DFT results

Within HISS, a vacancy of O next to interstitial H in bixbyite In2O3 (Ia-3) (net spin 0 μB at charge +3 and 1 μB at charge +2) (remark: one charge is never the lowest (negative U); the pair isn't bound at some charges; the host also self-traps holes; from an extrapolated curve; such barriers missed their lab check, and real ones can be far lower) is found to have a Marcus activation energy for hole capture by the defect in charge state +2 of 1.96 eV.
Within r²SCAN+rVV10, polar orthorhombic (Pca21) Hf0.5Zr0.5O2 with Dy on 6.25% of the cation sites and compensating vacancies on 1.56% of the O sites (stress-free, one Hf15Zr15Dy2O63 SQS, monodomain, 1 = long axis, 3 = polarization direction with fluorite as the nonpolar reference) (remark: not checked against measurements) is found to have a second-order elastic constant C44 of 87 GPa, a second-order elastic constant C55 of 82 GPa and a second-order elastic constant C66 of 118 GPa.